First-principles data

At the PBE0-D3(BJ)//ωB97X-D3(BJ) level, the LuH2 + H⁺ + 2e⁻ channel in the electron ionization of gas-phase LuH3 (remark: not checked against measurements) shows a thermochemical threshold energy at 0 K of 16.53 eV.